Computed values

[r2SCAN] Pca2₁ HfO2 with 6.25% Ti on the cation sites, (001) epitaxial film, +2% biaxial strain, alloy modeled by one Hf30Ti2O64 SQS (remark: not checked against measurements): mean static dielectric constant at fixed strain = 26.9, out-of-plane static dielectric constant at fixed strain = 27.9, ε∞ (mean) = 4.79, static relative permittivity εr along the long axis a at constant strain = 21.2, b-axis static k value at fixed strain = 31.6, ε33^S (static, polar axis c) = 27.9
[r2SCAN+rVV10] polar orthorhombic (Pca21) ZrO2 with Al on 6.25% of the cation sites, Ge on 3.12% of the cation sites and compensating vacancies on 1.56% of the O sites, stress-free, one quasi-random Zr29Al2GeO63 cell (remark: the polar phase is strongly distorted): mean static dielectric constant at fixed strain = 31.0, static relative permittivity εr along the long axis a at constant strain = 20.1, b-axis static k value at fixed strain = 29.3, ε33^S (static, polar axis c) = 43.5
[PBEsol] polar orthorhombic (Pca21) ZrO2 with Ge on 6.25% of the cation sites, (001) film at -1% biaxial strain, one quasi-random Zr30Ge2O64 cell (remark: not checked against measurements): mean static dielectric constant at fixed strain = 26.5, out-of-plane static dielectric constant at fixed strain = 30.4, ε∞ (mean) = 5.47, static relative permittivity εr along the long axis a at constant strain = 21.0, b-axis static k value at fixed strain = 28.0, ε33^S (static, polar axis c) = 30.4
[r2SCAN] polar o-Hf0.5Zr0.5O2 co-doped on the cation sublattice with Gd (12.5%) and Ta (12.5%), stress-free, Hf12Zr12Gd4Ta4O64 SQS supercell, one configuration: mean static dielectric constant at fixed strain = 26.0, static relative permittivity εr along the long axis a at constant strain = 21.8, b-axis static k value at fixed strain = 28.6, ε33^S (static, polar axis c) = 27.6
[r2SCAN] Ti-doped tetragonal HfO2 (P42/nmc) with 3.12% of the cation sites substituted, stress-free, Hf31TiO64 SQS supercell, one configuration (remark: the same calculation in r2SCAN+rVV10 missed its lab check; functionals disagree widely): mean static dielectric constant at fixed strain = 110.6, lowest principal static dielectric constant at constant strain = 17.1, middle eigenvalue of the static dielectric tensor at fixed strain = 152.8, maximum principal value of the clamped static dielectric tensor (constant strain) = 161.8
[PBEsol] Er-substituted rutile TiO2 with interstitial hydrogen (8-f.u. supercell, 1 Er_Ti, 1 H_i), lowest-energy configuration found, relaxed to zero stress, space group P1, ideal rutile axes with a ≤ b, single domain at 0 K and constant strain (remark: the same calculation in r2SCAN+rVV10 missed its lab check; the cell is polar, so this may be a frozen ferroelectric's response; undoped rutile TiO2 comes out much too soft): directionally averaged static relative permittivity εr = 72.8, static dielectric tensor component εaa = 65.5, b-axis static dielectric constant = 72.0, static dielectric tensor component εcc = 81.1
[r2SCAN+rVV10] HfO2:Cr (Pca2₁, 12.5% cation-site substitution, 3.12% of O sites vacant for charge balance), stress-free, Hf28Cr4O62 SQS supercell, one configuration: mean static dielectric constant at fixed strain = 20.7, static relative permittivity εr along the long axis a at constant strain = 19.0, b-axis static k value at fixed strain = 21.0, ε33^S (static, polar axis c) = 22.2
[r2SCAN+rVV10] polar orthorhombic (Pca21) Hf0.5Zr0.5O2 with Ge on 3.12% of the cation sites and uncompensated vacancies on 1.56% of the O sites, stress-free, one quasi-random Zr16Hf15GeO63 cell (remark: not checked against measurements): mean static dielectric constant at fixed strain = 23.9, ε∞ (mean) = 4.94, static relative permittivity εr along the long axis a at constant strain = 22.4, b-axis static k value at fixed strain = 24.5, ε33^S (static, polar axis c) = 24.7
[PBEsol] perovskite-type SrTiO3 in which barium replaces 1 of the strontium atoms in 8 formula units, stress-free, space group R3, pseudocubic axes a ≤ b ≤ c, single domain at 0 K and fixed strain (remark: the same calculation in r2SCAN+rVV10 missed its lab check; a very soft mode makes the permittivity uncertain along one axis; functionals disagree over twofold along one direction; functionals disagree on how polar it is; the cell is polar, so this may be a frozen ferroelectric's response; its symmetry isn't settled; omits the quantum motion that keeps real SrTiO3 non-polar): directionally averaged static relative permittivity εr = 231, static dielectric tensor component εaa = 231, b-axis static dielectric constant = 231, static dielectric tensor component εcc = 231
[PBEsol] Ge-doped tetragonal ZrO2 (P42/nmc) with 25% of the cation sites substituted, stress-free, Zr24Ge8O64 SQS supercell, one configuration (remark: the same calculation in r2SCAN+rVV10 missed its lab check; the tetragonal cell is distorted, and is tetragonal only on average): mean static dielectric constant at fixed strain = 32.9, lowest principal static dielectric constant at constant strain = 19.2, middle eigenvalue of the static dielectric tensor at fixed strain = 38.6, maximum principal value of the clamped static dielectric tensor (constant strain) = 41.0
[PBEsol] C-substituted anatase TiO2 (1 C on Ti sites per 8 formula units), stress-free, space group P1, the ideal anatase cell's axes a ≤ b, single domain at 0 K and fixed strain (remark: the same calculation in r2SCAN+rVV10 missed its lab check; the cell is polar, so this may be a frozen ferroelectric's response): directionally averaged static relative permittivity εr = 34.7, static dielectric tensor component εaa = 36.7, b-axis static dielectric constant = 44.4, static dielectric tensor component εcc = 22.9
[LDA] monoclinic (P21/c) ZrO2 with Gd on 6.25% of the cation sites and Nb on 6.25% of the cation sites, stress-free, one quasi-random Zr28Gd2Nb2O64 cell: mean static dielectric constant at fixed strain = 20.4, lowest principal static dielectric constant at constant strain = 16.4, middle eigenvalue of the static dielectric tensor at fixed strain = 21.4, maximum principal value of the clamped static dielectric tensor (constant strain) = 23.3
[r2SCAN+rVV10] t-HfO2:Sm (P42/nmc) with 12.5% Sm on the cation sublattice and 3.12% charge-compensating V_O on the O sublattice, stress-free, Hf28Sm4O62 SQS supercell, one configuration (remark: this method missed its lab check; the tetragonal cell is distorted, and is tetragonal only on average; nearer to cubic than to tetragonal): mean static dielectric constant at fixed strain = 30.0, lowest principal static dielectric constant at constant strain = 24.4, middle eigenvalue of the static dielectric tensor at fixed strain = 28.9, maximum principal value of the clamped static dielectric tensor (constant strain) = 36.6
[LDA] perovskite-type CaTiO3 in which zirconium replaces 6 of the titanium atoms in 8 formula units, one stress-free quasi-random supercell, space group: P21, pseudocubic axes: a ≤ b ≤ c, single domain, temperature: 0 K, strain: fixed (remark: the same calculation in r2SCAN+rVV10 missed its lab check; the cell is polar, so this may be a frozen ferroelectric's response; r2SCAN+rVV10 overestimates undoped CaTiO3's permittivity): directionally averaged static relative permittivity εr = 39.9, static dielectric tensor component εaa = 36.3, b-axis static dielectric constant = 39.5, static dielectric tensor component εcc = 44.0
[r2SCAN+rVV10] Hf0.5Zr0.5O2:Al (Pca2₁, 6.25% cation-site substitution, 1.56% of O sites vacant for charge balance), (001) epitaxial film, +1% biaxial strain, alloy modeled by one Hf15Zr15Al2O63 SQS (remark: not checked against measurements): mean static dielectric constant at fixed strain = 25.9, out-of-plane static dielectric constant at fixed strain = 29.6, ε∞ (mean) = 4.78, static relative permittivity εr along the long axis a at constant strain = 20.5, b-axis static k value at fixed strain = 27.7, ε33^S (static, polar axis c) = 29.6
[LDA] anatase TiO2 with 1 Ba for Ti and 2 F for O in 16 formula units, lowest arrangement found, stress-free, space group P-4m2, the ideal anatase cell's axes a ≤ b, single domain at 0 K and fixed strain (remark: the same calculation in r2SCAN+rVV10 missed its lab check): directionally averaged static relative permittivity εr = 37.7, static dielectric tensor component εaa = 43.7, b-axis static dielectric constant = 43.7, static dielectric tensor component εcc = 25.5
[PBEsol] polar orthorhombic (Pca21) HfO2 with Ca on 3.12% of the cation sites and compensating vacancies on 1.56% of the O sites, (111) film at +3% biaxial strain, one quasi-random Hf31CaO63 cell (remark: not checked against measurements): mean static dielectric constant at fixed strain = 27.7, out-of-plane static dielectric constant at fixed strain = 26.2, ε∞ (mean) = 5.05, static relative permittivity εr along the long axis a at constant strain = 22.3, b-axis static k value at fixed strain = 29.9, ε33^S (static, polar axis c) = 30.8
[r2SCAN+rVV10 with PBEsol's Born charges and ε∞] anatase TiO2 with 4 Mg for Ti and 8 Ta for Ti in 12 formula units, lowest arrangement found, stress-free, space group P-1, the ideal anatase cell's axes a ≤ b, single domain at 0 K and fixed strain (remark: this method missed its lab check): directionally averaged static relative permittivity εr = 18.6, static dielectric tensor component εaa = 20.3, b-axis static dielectric constant = 23.0, static dielectric tensor component εcc = 12.4
[LDA] tetragonal (P42/nmc) ZrO2 with Ge on 12.5% of the cation sites, stress-free, one quasi-random Zr28Ge4O64 cell (remark: the same calculation in r2SCAN+rVV10 missed its lab check; the tetragonal cell is distorted, and is tetragonal only on average): mean static dielectric constant at fixed strain = 35.2, lowest principal static dielectric constant at constant strain = 19.8, middle eigenvalue of the static dielectric tensor at fixed strain = 40.5, maximum principal value of the clamped static dielectric tensor (constant strain) = 45.2
[r2SCAN+rVV10] monoclinic ZrO2, space group P21/c, doped with magnesium (3.12% of cation sites) and containing 1.56% compensating oxygen vacancies, lattice-matched to the polar phase's (001) plane under -1% biaxial strain, own minimum-energy orientation, cation disorder from a single Zr31MgO63 SQS (remark: not checked against measurements): mean static dielectric constant at fixed strain = 18.7, static εzz at fixed strain, z along the film normal, the long axis along z and the twofold axis normal to z = 16.0, ε∞ (mean) = 4.83, lowest principal static dielectric constant at constant strain = 15.8, middle eigenvalue of the static dielectric tensor at fixed strain = 20.0, maximum principal value of the clamped static dielectric tensor (constant strain) = 20.4
[LDA] tetragonal HfO2 in P42/nmc with Zr on 75% of cation sites, dopants filling adjacent cation planes in sequence, normal to c of the polar phase, σ = 0, Zr24Hf8O64 supercell (remark: the same calculation in r2SCAN+rVV10 missed its lab check): mean static dielectric constant at fixed strain = 43.1, lowest principal static dielectric constant at constant strain = 19.8, middle eigenvalue of the static dielectric tensor at fixed strain = 53.9, maximum principal value of the clamped static dielectric tensor (constant strain) = 55.8
[HSE06] monoclinic Hf0.5Zr0.5O2, space group P21/c, doped with yttrium (18.8% of cation sites) and containing 4.69% compensating oxygen vacancies, stress-free, Hf13Zr13Y6O61 SQS supercell, one configuration: mean static dielectric constant at fixed strain = 17.3, lowest principal static dielectric constant at constant strain = 15.5, middle eigenvalue of the static dielectric tensor at fixed strain = 17.8, maximum principal value of the clamped static dielectric tensor (constant strain) = 18.7
[r2SCAN+rVV10 with PBEsol's Born charges and ε∞] Y-substituted CaTiO3 perovskite (2 Y replacing Ti, 1 O vacancy, 8-f.u. cell), lowest-energy configuration found, zero stress, space group P1, pseudocubic axes a ≤ b ≤ c, single-domain response at 0 K and constant strain (remark: this method missed its lab check; the cell is polar, so this may be a frozen ferroelectric's response; r2SCAN+rVV10 overestimates undoped CaTiO3's permittivity): directionally averaged static relative permittivity εr = 32.0, static dielectric tensor component εaa = 44.8, b-axis static dielectric constant = 29.4, static dielectric tensor component εcc = 21.9
[r2SCAN] monoclinic HfO2, space group P21/c, doped with scandium (6.25% of cation sites) and containing 1.56% compensating oxygen vacancies, lattice-matched to the polar phase's (001) plane under +1% biaxial strain, own minimum-energy orientation, cation disorder from a single Hf30Sc2O63 SQS (remark: not checked against measurements): mean static dielectric constant at fixed strain = 18.1, static εzz at fixed strain, z along the film normal, the long axis along z and the twofold axis normal to z = 15.4, ε∞ (mean) = 4.53, lowest principal static dielectric constant at constant strain = 15.1, middle eigenvalue of the static dielectric tensor at fixed strain = 19.5, maximum principal value of the clamped static dielectric tensor (constant strain) = 19.8
[PBEsol] o-ZrO2 (Pca2₁, polar) with 3.12% of O sites vacant and uncompensated, Zr32O62 supercell, -2% biaxial strain in the (001) film plane (remark: not checked against measurements): mean static dielectric constant at fixed strain = 24.7, out-of-plane static dielectric constant at fixed strain = 26.4, ε∞ (mean) = 6.08, static relative permittivity εr along the long axis a at constant strain = 21.7, b-axis static k value at fixed strain = 26.2, ε33^S (static, polar axis c) = 26.4
[LDA] ZrO2:Ga (Pca2₁, 6.25% cation-site substitution, 1.56% of O sites vacant for charge balance), (001) epitaxial film, +3% biaxial strain, alloy modeled by one Zr30Ga2O63 SQS (remark: not checked against measurements): mean static dielectric constant at fixed strain = 29.8, out-of-plane static dielectric constant at fixed strain = 33.4, ε∞ (mean) = 5.41, static relative permittivity εr along the long axis a at constant strain = 22.5, b-axis static k value at fixed strain = 33.5, ε33^S (static, polar axis c) = 33.4
[r2SCAN+rVV10 with PBEsol's Born charges and ε∞] Sr5Ti4O13 in the Ruddlesden-Popper structure, (001) film clamped to the lattice of SrRuO3, space group Ccc2, the ideal Ruddlesden-Popper cell's axes a ≤ b, single domain at 0 K and fixed strain (remark: this method missed its lab check; functionals disagree on whether it's polar; the cell is polar, so this may be a frozen ferroelectric's response; its symmetry isn't settled): directionally averaged static relative permittivity εr = 710, out-of-plane static dielectric constant = 45.6, static dielectric tensor component εaa = 1040, b-axis static dielectric constant = 1040, static dielectric tensor component εcc = 45.6
[PBEsol] Sn-doped tetragonal HfO2 (P42/nmc) with 25% of the cation sites substituted, stress-free, Hf24Sn8O64 SQS supercell, one configuration (remark: the same calculation in r2SCAN+rVV10 missed its lab check; the tetragonal cell is distorted, and is tetragonal only on average): mean static dielectric constant at fixed strain = 46.8, lowest principal static dielectric constant at constant strain = 17.1, middle eigenvalue of the static dielectric tensor at fixed strain = 52.9, maximum principal value of the clamped static dielectric tensor (constant strain) = 70.4
[LDA] tetragonal (P42/nmc) phase of HfO2 with cation-site Y on 12.5% of cation sites and anion-site F on 6.25% of anion sites, stress-free, Hf28Y4O60F4 SQS supercell, one configuration (remark: the same calculation in r2SCAN+rVV10 missed its lab check; the tetragonal cell is distorted, and is tetragonal only on average; linear only in small fields): mean static dielectric constant at fixed strain = 34.9, lowest principal static dielectric constant at constant strain = 21.4, middle eigenvalue of the static dielectric tensor at fixed strain = 34.8, maximum principal value of the clamped static dielectric tensor (constant strain) = 48.4
[r2SCAN] monoclinic Hf0.5Zr0.5O2 (P21/c) with uncompensated O vacancies on 1.56% of O sites, stress-free, Hf16Zr16O63 SQS supercell, one configuration (remark: not checked against measurements): mean static dielectric constant at fixed strain = 18.8, ε∞ (mean) = 4.87, lowest principal static dielectric constant at constant strain = 15.4, middle eigenvalue of the static dielectric tensor at fixed strain = 19.5, maximum principal value of the clamped static dielectric tensor (constant strain) = 21.5
[LDA] polar orthorhombic (Pca21) HfO2 with Sr on 3.12% of the cation sites and compensating vacancies on 1.56% of the O sites, (001) film at +1% biaxial strain, one quasi-random Hf31SrO63 cell (remark: not checked against measurements): mean static dielectric constant at fixed strain = 22.1, out-of-plane static dielectric constant at fixed strain = 22.3, ε∞ (mean) = 5.10, static relative permittivity εr along the long axis a at constant strain = 19.9, b-axis static k value at fixed strain = 24.1, ε33^S (static, polar axis c) = 22.3
[LDA] ZrO2:Pb (Pca2₁, 9.38% cation-site substitution, 4.69% of O sites vacant for charge balance), stress-free, Zr29Pb3O61 SQS supercell, one configuration: mean static dielectric constant at fixed strain = 27.4, static relative permittivity εr along the long axis a at constant strain = 23.2, b-axis static k value at fixed strain = 26.2, ε33^S (static, polar axis c) = 32.6